Ba7SrSi16 (Pm); DFT-r2SCAN; average distance from Ba to its 9 nearest neighbors: 3.486 Å; average distance from Sr to its 9 nearest neighbors: 3.438 Å
Ba2CdB2O6 (C2/m); DFT-HSE06; average distance from Ba to its 9 nearest neighbors: 2.826 Å